HfZr3Mo2Si4 in Cm; r2SCAN; atomic volume: 17 A^3/atom
Al2TeS4 in C2/m, +4.5% shear strain between [010] and [100]; DSH; computed energy gap: 2.9 eV
Sr4RhAg3 in No. 166; r2SCAN-L; atomic volume: 28 A^3/atom
In4BiAs2Sb in C222, C222 order; HSE06 (remark: doubtful: it includes the strain energy of another functional's geometry); total energy with respect to the P-4m2-ordered phase: 0.904 meV atom⁻¹
In2CN2O2 in P63/mmc; LDA; electron effective mass: 0.42 m_e
Co3Pt2PdNi2 in Pmmm, +1.2% uniaxial strain along [001]; PBEsol+DMFT; largest persistent d-electron local moment in the paramagnet: 1.560 μB; largest instantaneous d-electron local moment: 1.885 μB; m*/m_band: 3.752
Cd7S3Te4 in No. 160; r2SCAN; heat of formation: -0.6 eV per atom
Mo2As3 in No. 12, +0.8% (001) biaxial strain; HSE06; D(E) averaged from about 0.2 eV below to about 0.2 eV above EF: 0.279 states/eV per atom
NiMn2S4 in No. 12; PBEsol (remark: not the ground state); atomic volume: 13 A^3/atom
Sr2CrTaO6 in No. 127, ferromagnetically ordered; B1WC; computed energy gap: 1.5 eV
Pb5SiC4 in Cm; GAM (remark: doubtful: it includes the strain energy of another functional's geometry); heat of formation: 0.8 eV per atom
BaCaRh2O8 in No. 5; SOGGA; magnetic moment: 0.2 Bohr magnetons per atom
Mg2Ru3O8 in C2/m; r2SCAN; computed energy gap: 0.0 eV
Hf4WCN4 in No. 107; LAK (remark: doubtful: it includes the strain energy of another functional's geometry); heat of formation: -1.3 eV per atom
Sn2GeSe6 in No. 164; rev-vdW-DF2; wavenumber of the lowest-lying optical phonon at the Brillouin zone centre (negative if imaginary): 18.44 cm⁻¹
K3TaSeTe3 in No. 8, ordered Cm structure with 44% unlike-atom pairs; r2SCAN; harmonic average of the effective mass of holes over crystal directions: 0.784 m_e; total energy with respect to the R3m-ordered phase: 5.380 meV atom⁻¹